rhombohedral Ti5Si [No. 155] was studied in LDA+SOC, where its average DOS within approximately ±0.2 eV of the Fermi level equals 0.996 states/eV per atom.
Within BLYP, SrPtAl [P-62m] is found to have an average DOS within approximately ±0.2 eV of the Fermi level of 0.494 states/eV per atom.
trigonal Ca2YS3 [No. 164] was studied in WC, where its average DOS within approximately ±0.2 eV of the Fermi level equals 0.216 states/eV per atom.
Within MS-PBEl, tetragonal AgCo2Al3 [No. 123] is found to have an average DOS within approximately ±0.2 eV of the Fermi level of 0.465 states/eV per atom.
Within HISS, cubic AuSn [No. 221] is found to have an average DOS within approximately ±0.2 eV of the Fermi level of 0.351 states/eV per atom and a ⟨vF⟩ of 14.57 10⁵ m/s.
tetragonal ScPtPdZn [No. 119] was studied in HISS, where its average DOS within approximately ±0.2 eV of the Fermi level equals 0.263 states/eV per atom and its ⟨vF⟩ equals 8.055 10⁵ m/s.
rhombohedral Hf2Mn3Ir [No. 166] (-2% biaxial strain in the (11-20) plane) was studied in optPBE-vdW (remark: not the ground state), where its average DOS within approximately ±0.2 eV of the Fermi level equals 1.004 states/eV per atom, its degree of spin polarisation around EF equals 14.92 % and its maximum atom-resolved spin moment equals 1.615 μB.
Within HISS+SOC, tetragonal LaAuIn5 [No. 123] is found to have an average DOS within approximately ±0.2 eV of the Fermi level of 0.311 states/eV per atom.
Within SCAN, rutile-type iridium dioxide (-1% uniaxial strain along [110]) is found to have an average DOS within approximately ±0.2 eV of the Fermi level of 0.467 states/eV per atom.
Within PBEsol, B19 WIr (-1.5% biaxial strain in the (100) plane) is found to have an average DOS within approximately ±0.2 eV of the Fermi level of 0.585 states/eV per atom, a ⟨vF⟩ of 6.135 10⁵ m/s, an elastic strain energy of 15.66 meV atom⁻¹ and a mean in-plane stress σ∥ (positive = tensile) of -12.07 GPa.
SrPdCu2 [R-3m] (on the lattice of SrAgCu2) was studied in PBEsol (remark: doubtful), where its average DOS within approximately ±0.2 eV of the Fermi level equals 0.382 states/eV per atom.
cubic Sr3GaO [No. 221] was studied in HSE06, where its average DOS within approximately ±0.2 eV of the Fermi level equals 0.424 states/eV per atom.
TaCoIr2 [I-4m2] was studied in LDA, where its average DOS within approximately ±0.2 eV of the Fermi level equals 0.945 states/eV per atom and its ⟨vF⟩ equals 2.668 10⁵ m/s.
Within rev-vdW-DF2, Sc2GeSe [R-3m] is found to have an average DOS within approximately ±0.2 eV of the Fermi level of 0.236 states/eV per atom and a ⟨vF⟩ of 5.086 10⁵ m/s.
cubic NiAl2 [No. 225] was studied in r2SCAN, where its average DOS within approximately ±0.2 eV of the Fermi level equals 0.419 states/eV per atom and its ⟨vF⟩ equals 9.189 10⁵ m/s.
tetragonal YHfZn2 [No. 123] was studied in HSE06, where its average DOS within approximately ±0.2 eV of the Fermi level equals 0.473 states/eV per atom and its ⟨vF⟩ equals 3.448 10⁵ m/s.
Within PBEsol, monoclinic YMg2Si2 [No. 12] is found to have an average DOS within approximately ±0.2 eV of the Fermi level of 0.400 states/eV per atom, a direction-averaged Drude plasma frequency of 4.887 eV and an orientation-averaged ρλ product of 14.89 10⁻¹⁶ Ω m².
NbW2 [Fd-3m] was studied in PBEsol+SOC, where its average DOS within approximately ±0.2 eV of the Fermi level equals 1.028 states/eV per atom.
Within HSE06, V3Ni [Pm-3n] is found to have an average DOS within approximately ±0.2 eV of the Fermi level of 0.766 states/eV per atom.
MoCo [Pmma] was studied in PBEsol, where its average DOS within approximately ±0.2 eV of the Fermi level equals 0.889 states/eV per atom and its ⟨vF⟩ equals 3.904 10⁵ m/s.
MgIr2Sn2 [P-3m1] (+1.5% biaxial strain in the (11-20) plane, other dimensions held) was studied in optB88-vdW, where its average DOS within approximately ±0.2 eV of the Fermi level equals 0.420 states/eV per atom.
hexagonal Fe3Cu [No. 194] was studied in PBEsol, where its average DOS within approximately ±0.2 eV of the Fermi level equals 0.981 states/eV per atom, its degree of spin polarisation around EF equals -1.39 % and its maximum atom-resolved spin moment equals 1.620 μB.
trigonal HfZrS2Te2 [No. 164] was studied in r2SCAN, where its average DOS within approximately ±0.2 eV of the Fermi level equals 0.269 states/eV per atom.
Within PBEsol, CdCoOS [P4/nmm] is found to have an average DOS within approximately ±0.2 eV of the Fermi level of 0.626 states/eV per atom, a degree of spin polarisation around EF of -24.88 %, a G_VRH of 17.04 GPa, an aggregate Young's modulus Y (VRH) of 48.18 GPa, an elastic stiffness constant C11 of 242.3 GPa and an elastic stiffness constant C12 of 121.2 GPa.